Calculated properties

DFT-LDA gives trigonal Pb<sub>2</sub>CaI<sub>6</sub> (space group P3m1) (+1.5% (0001) biaxial strain, out-of-plane dimension fixed) a direction-averaged hole mass m<sub>h</sub> (harmonic mean) of 0.796 m_e, an energy difference ΔE with respect to the unstrained lattice of 2.024 meV/atom and an average in-plane stress (σ<sub>xx</sub> + σ<sub>yy</sub>)/2 (tensile > 0) of 0.562 GPa.
GLLB-SC predicts that tetragonal BaPbTi<sub>2</sub>O<sub>6</sub> (space group I4mm) ((001) in-plane biaxial strain of +1.6%) (remark: doubtful) has a direction-averaged hole mass m<sub>h</sub> (harmonic mean) of 1.107 m_e.
DFT (PBEsol) gives a sheet of indium monoselenide (in-plane strain: +1.5%, biaxial) a direction-averaged hole mass m<sub>h</sub> (harmonic mean) of 3.896 m_e, an energy difference ΔE with respect to the unstrained lattice of 3.379 meV/atom and a mean in-plane stress (σ<sub>xx</sub> + σ<sub>yy</sub>)/2 (negative in compression) of 1.011 N/m.
DFT (PBEsol) predicts that CaCu2O4 (space group I41/a) (-3% biaxial strain in the (001) plane) (remark: doubtful) has a direction-averaged hole mass m<sub>h</sub> (harmonic mean) of 3.547 m_e.
r2SCAN meta-GGA gives trigonal ordered MoSe<sub>0.25</sub>Te<sub>1.75</sub> (space group P3m1) (+1.5% (0001) biaxial strain, out-of-plane dimension fixed) a direction-averaged hole mass m<sub>h</sub> (harmonic mean) of 1.232 m_e.
DFT (PBEsol) gives rhombohedral ordered In<sub>0.625</sub>Al<sub>0.375</sub>P (space group R3m) (ordered R3m structure with 25% unlike-atom pairs) a direction-averaged hole mass m<sub>h</sub> (harmonic mean) of 0.254 m_e.
r2SCAN meta-GGA predicts that hexagonal InGaS<sub>3</sub> (space group P6<sub>3</sub>/mmc) (remark: doubtful) has a direction-averaged hole mass m<sub>h</sub> (harmonic mean) of 0.124 m_e.
LDA+U gives rhombohedral LaYCr<sub>2</sub>O<sub>6</sub> (space group R3) (at 5 GPa) a direction-averaged hole mass m<sub>h</sub> (harmonic mean) of 3.237 m_e and a highest spin moment of any atom of 2.805 μ_B.
DFT-LDA gives monoclinic ordered Cd<sub>0.75</sub>Zn<sub>0.25</sub>Se<sub>0.5</sub>Te<sub>0.5</sub> (space group Cm) (uniaxially strained by -2% along [001]) a direction-averaged hole mass m<sub>h</sub> (harmonic mean) of 0.142 m_e, an energy difference ΔE with respect to the unstrained lattice of 1.767 meV/atom and a uniaxial stress σ (positive in tension) of -0.963 GPa.
DFT (PBE) gives monoclinic Mn<sub>2</sub>SnMoO<sub>7</sub> (space group Cm) ((001) in-plane biaxial strain of +2%) (remark: doubtful) a direction-averaged hole mass m<sub>h</sub> (harmonic mean) of 2.375 m_e.
r2SCAN meta-GGA gives CsMgF3 (space group Pm-3m) a direction-averaged hole mass m<sub>h</sub> (harmonic mean) of 1.342 m_e.
DFT (PBE) predicts that LuAlNb2O8 (space group Cm) (remark: doubtful) has a direction-averaged hole mass m<sub>h</sub> (harmonic mean) of 5.059 m_e.